DFT results

[r2SCAN+U, with Gd³⁺ and U = 5 eV] In₅Gd₃O₁₂ in P-3m1, U: 5, valence: 3: highest filled 4f level in r2SCAN+U = -4.6 eV, r2SCAN+U energy of the lowest unoccupied 4f state = 7.2 eV